formula, space group, experiment, functional, ΔH_f [eV/atom]
triclinic ordered CdGe0.5Si0.5AsP, P1, -, r2SCAN meta-GGA, -0.20
rhombohedral calcium titanate (CaTiO3), R-3, "CaTiO3 (perovskite, Pnma): formation enthalpy = -1658.5 kJ/mol (298 K)", r2SCAN meta-GGA, -3.40
tetragonal Ni2BeSi3, P-4m2, -, r2SCAN meta-GGA, -0.36
monoclinic LiSb3O8, P2_1/c, -, r2SCAN meta-GGA, -1.63